Within HSE06-D3(BJ)//r²SCAN+rVV10, the reaction O-Zr(C5H5)(NMe2)2* + H2O → O-Zr(C5H5)(NMe2)(OH)* + HNMe2 (co-reactant's ligand exchange; following O-H* + ZrCp(NMe2)3 → O-Zr(C5H5)(NMe2)2* + HNMe2; the grafted Zr is bonded to one O of the surface) on α-cristobalite SiO2(101) with single silanols (one OH per surface Si) at 4.9 per nm² (1.63 nm² cell) (remark: r2SCAN+rVV10 missed its lab check on barriers; a barrierless path may exist) is found to have an activation energy from the adsorbed state of 0.36 eV, a transition-state energy relative to the separated reactants of -0.34 eV, a reverse barrier from the adsorbed products of 0.57 eV and a ΔE‡_overall, largest rise from any state to a subsequent one, desorption step included of 0.36 eV.